DFT results

K₂Sb₄O₁₁ (No. 12), (201̄)-oriented surface | DFT-r2SCAN | ionization energy: 6.40 eV
ZnBeS₂ (No. 160), (112̄0)-oriented surface | DFT-r2SCAN | ionization energy: 6.35 eV